Simulation summary

Crystal  System  Theory  Remark  Result
near-interface oxygen vacancy in a-SiO$_2$/a-InGaZnO$_4$, structural model 2  5.2 Å into the amorphous InGaZnO4 from interface 1, at a site bonded to 1 Ga + 1 In + 2 Zn  HISS  one site in one model; the glass itself may hold the carrier; a nearby site is lower; a lower state of another sort isn't counted; not converged with the cell's size; a lower structure may be missing; the same calculation in HSE06 missed its lab check  Fermi level above the amorphous InGaZnO$_4$ VBM at which charge states +2 and 0 have equal formation energy 3.15 eV
single oxygen vacancy with an added NH unit near the amorphous Al$_2$O$_3$/amorphous InGaZnO$_4$ heterointerface  2.4 Å into the amorphous InGaZnO4 from interface 1  TASK  one site in one model; the glass itself may hold the carrier; the same calculation in HSE06 missed its lab check  Fermi level above the amorphous InGaZnO$_4$ VBM at which charge states +2 and 0 have equal formation energy 0.05 eV
H interstitial near the amorphous HfO$_2$/amorphous InGaZnO$_4$ interface  1.8 Å into the amorphous HfO2 from interface 1, bonded to 1 O at charge +1, bonded to 1 In + 1 Zn at charge -1  TASK  one site in one model; one charge is only metastable; its depth differs with its charge; the same calculation in HSE06 missed its lab check  Fermi level above the amorphous InGaZnO$_4$ VBM at which charge states +1 and -1 have equal formation energy 3.12 eV